| compound | case | method | remark | result |
|---|---|---|---|---|
| PCl3 adsorbed on α-quartz SiO2(0001) with 9.7 geminal silanols per nm² | coverage 0.70 per nm², intact | rev-vdW-DF2//r2SCAN+rVV10 | the same calculation in r2SCAN+rVV10 missed its lab check | adsorption energy (negative if bound) -0.29 eV |
| HNMe2 adsorbed on fluorinated monoclinic HfO2(-111), with 18.3 F per nm² | non-dissociative adsorption, θ = 0.76 nm⁻² | r2SCAN+rVV10 | not checked against measurements; the surface is metastable, as it has a lower form; a bond of the surface opens | adsorption energy (negative if bound) -1.43 eV |
| SiH4 adsorption on TiN(111) carrying a complete O overlayer in the positions of the next N plane | non-dissociative adsorption, θ = 1.08 nm⁻² | rev-vdW-DF2 | not checked against measurements; an idealized termination | adsorption energy (negative if bound) -0.19 eV |
| H2 adsorbed on Rh(111) already carrying 9.9 CO adsorbates per square nanometre | slab cell with a surface area of 1.01 nm² | optB88-vdW//rev-vdW-DF2 | the same calculation in rev-vdW-DF2 missed its lab check on clean surfaces | adsorption energy E_ads (negative = bound) -0.08 eV |
| Zr(NEtMe)4 adsorbed on bare α-Al2O3(0001) | non-dissociative adsorption, θ = 0.73 nm⁻² | r2SCAN+rVV10 | not checked against measurements | adsorption energy (negative if bound) -6.32 eV |
| SiMe3(NMe2) adsorbed on bare rutile SnO2(110) | non-dissociative adsorption, θ = 0.78 nm⁻² | r2SCAN+rVV10 | not checked against measurements; depends on the slab's thickness; at best metastable, as a reacted form is lower in r2SCAN+rVV10 | adsorption energy (negative if bound) -1.82 eV |
| Ru(EtCp)2 adsorbed on bare W(110) | non-dissociative adsorption, θ = 0.88 nm⁻² | rev-vdW-DF2 | the same calculation in r2SCAN+rVV10 missed its lab check; partly dissociated, with a bond stretched by over 18% | adsorption energy (negative if bound) -3.25 eV |
| MoCl5 adsorbed on a-Si2N2O (1.7 NH2 nm⁻², 3.4 OH nm⁻², 3.4 NH nm⁻²) | non-dissociative adsorption, θ = 0.85 nm⁻² | RPBE-D3//r2SCAN+rVV10 | not checked against measurements; one small patch, and a learned potential made the glass; the surface is metastable, as it has a lower form; a bond of the surface opens | adsorption energy (negative if bound) -1.19 eV |
| AlClI2 on Al/Ir-terminated IrAl(110) | - | optB88-vdW//rev-vdW-DF2 | the same calculation in rev-vdW-DF2 missed its lab check | adsorption energy E_ads (negative = bound) -3.13 eV; formation energy relative to Al(s), HCl(g), HI(g) and H2(g) -6.19 eV |
| HBr on mixed F/NH-terminated β-Si3N4(0001), 6.0 F and 6.0 NH per nm² | non-dissociative adsorption, θ = 0.67 nm⁻² | ωB97M-V//r2SCAN+rVV10 | not checked against measurements | adsorption energy (negative if bound) -0.26 eV |
| NH3 adsorbed on monolayer WS2 (freestanding) | non-dissociative adsorption, θ = 0.72 nm⁻² | HSE06-D3//r2SCAN+rVV10 | not checked against measurements | adsorption energy (negative if bound) -0.19 eV |
| MoOCl4 adsorbed on bare Si(100), with buckled dimers (p(2×2)) | coverage 0.85 per nm², intact | ωB97M-V//r2SCAN+rVV10 | the same calculation in r2SCAN+rVV10 missed its lab check; partly dissociated, with a bond stretched by over 18%; at best metastable, as a reacted form is lower in r2SCAN+rVV10 | adsorption energy (negative if bound) -5.67 eV |